{"compound": "ScOs₃B₂", "space_group": "P6/mmm", "method": "DFT (r2SCAN)", "density [g/cm³]": 13.76, "energy above competing phases [meV/atom]": 153, "cohesive energy [eV/atom]": 7.13, "states at Fermi level [per eV per atom]": 0.45}
{"compound": "SrPtIn", "space_group": "Pnma", "method": "DFT (r2SCAN)", "density [g/cm³]": 8.98, "energy above competing phases [meV/atom]": -16, "cohesive energy [eV/atom]": 4.17, "states at Fermi level [per eV per atom]": 0.48}
{"compound": "ZnSnAsP", "space_group": "I2₁2₁2₁", "method": "DFT (r2SCAN)", "density [g/cm³]": 5.04, "energy above competing phases [meV/atom]": 5, "cohesive energy [eV/atom]": 3.00}
{"compound": "gallium orthotantalate", "space_group": "C2/m", "method": "DFT (r2SCAN)", "density [g/cm³]": 7.01, "energy above competing phases [meV/atom]": 11, "cohesive energy [eV/atom]": 6.37}
{"compound": "ZrTaC₂", "space_group": "P4/mmm", "method": "DFT (r2SCAN)", "density [g/cm³]": 10.27, "energy above competing phases [meV/atom]": 49, "cohesive energy [eV/atom]": 8.07, "states at Fermi level [per eV per atom]": 0.27}
{"compound": "Mg2HgCdSe4", "space_group": "I-42m", "method": "r2SCAN+rVV10", "density [g/cm³]": 5.16, "energy above competing phases [meV/atom]": 23, "cohesive energy [eV/atom]": 3.01}
{"compound": "Ba₃Au₄Sn₄", "space_group": "Immm", "method": "DFT (r2SCAN)", "density [g/cm³]": 8.56, "energy above competing phases [meV/atom]": 14, "cohesive energy [eV/atom]": 3.68, "states at Fermi level [per eV per atom]": 0.48}
{"compound": "AlZr₆N₄", "space_group": "Cmcm", "method": "r2SCAN+rVV10", "density [g/cm³]": 6.65, "energy above competing phases [meV/atom]": 52, "cohesive energy [eV/atom]": 6.92, "states at Fermi level [per eV per atom]": 0.37}
{"compound": "SrPdTeO6", "space_group": "P312", "method": "r2SCAN+rVV10", "density [g/cm³]": 5.55, "energy above competing phases [meV/atom]": -61, "cohesive energy [eV/atom]": 4.45}
{"compound": "Cs₂P₂S₆", "space_group": "Immm", "method": "DFT (r2SCAN)", "density [g/cm³]": 2.73, "energy above competing phases [meV/atom]": -69, "cohesive energy [eV/atom]": 3.43}
{"compound": "double perovskite strontium magnesium tungstate", "space_group": "I4/m", "method": "DFT (r2SCAN)", "density [g/cm³]": 6.44, "energy above competing phases [meV/atom]": -48, "cohesive energy [eV/atom]": 6.05}
{"compound": "TmCuIn₂", "space_group": "I4/mmm", "method": "DFT (r2SCAN)", "density [g/cm³]": 9.28, "energy above competing phases [meV/atom]": 13, "states at Fermi level [per eV per atom]": 0.26}